Computed values

Formula & Space group & Functional & Phonon contribution to the Helmholtz free energy (T = 50 K) [meV atom⁻¹] & Phonon contribution to the Helmholtz free energy (T = 100 K) [meV atom⁻¹] & Phonon contribution to the Helmholtz free energy (T = 200 K) [meV atom⁻¹] & Phonon contribution to the Helmholtz free energy (T = 298 K) [meV atom⁻¹] & Phonon contribution to the Helmholtz free energy (T = 600 K) [meV atom⁻¹] & Phonon contribution to the Helmholtz free energy (T = 1000 K) [meV atom⁻¹] \\
\hline
CeRu4P12 & Im-3 & r2SCAN meta-GGA & 54 & 53 & 44 & 27 & -66 & -245 \\